First-principles data

- Bi2SSe2, sheet, double layer, interlayer rotation 180°, Se at the Bi top site: HSE06+D3(BJ) IP 5.95 eV
- WS2, sheet, two layers, parallel, S over W: optB88-vdW (remark: doubtful) IP 5.53 eV
- Bi2Se2Te, sheet, two layers, parallel, Se over Se: DFT (LDA) IP 5.86 eV
- Sb2SSeTe, sheet, bilayer, parallel stacking, Te over Sb: PBE+D3(BJ) (remark: doubtful) IP 5.81 eV
- moly disulfide, sheet, two monolayers stacked with a 180° twist, sulfur above sulfur: HSEsol IP 6.16 eV
- GeBi2Te4, sheet, two layers, turned 180°, Te over Bi: DFT-r2SCAN (remark: doubtful) IP 4.23 eV
- Sb2Se2Te, sheet, two layers, turned 180°, Se over Se: r2SCAN+D4 (remark: doubtful) IP 4.55 eV
- WSeTe, sheet: rVV10 (remark: doubtful) IP 4.72 eV
- GeSe, sheet, two layers, turned 180°, Ge over a hollow: rev-vdW-DF2 (remark: doubtful) IP 5.82 eV
- ordered InTe0.5Se0.5, sheet, double layer, interlayer rotation 180°, Se at the Te top site: PBE+D3(BJ) (remark: doubtful) IP 5.02 eV
- platinum disulphide, sheet, two monolayers in the same orientation, sulfur above sulfur: DFT (LDA) IP 6.25 eV
- SnBiSbTe4, sheet: rVV10 (remark: doubtful) IP 5.24 eV
- BiSbSeTe2, sheet, two monolayers stacked with a 180° twist, tellurium above tellurium: DFT (LDA) (remark: doubtful) IP 5.65 eV
- Y2Te2Se, sheet, two layers, parallel, Te over Y: PBE+D3(BJ) IP 5.66 eV
- stannic sulfide, sheet: DFT-r2SCAN IP 7.07 eV
- InS, sheet, two layers, turned 180°, S over S: revPBE+D3(BJ) IP 6.12 eV